Computed values

PET-OMat-S+D3(BJ) (machine-learned potential) run on AlCuMgTe3 in Cm, No. 8 finished: Voigt–Reuss–Hill shear modulus = 17.30 GPa, polycrystalline Young's modulus (Hill) = 46.49 GPa, ν (Hill average) = 0.344, longitudinal wave velocity of the polycrystalline aggregate = 3.893 km/s, vt (polycrystal) = 1.901 km/s, Debye temperature from elastic constants = 207.5 K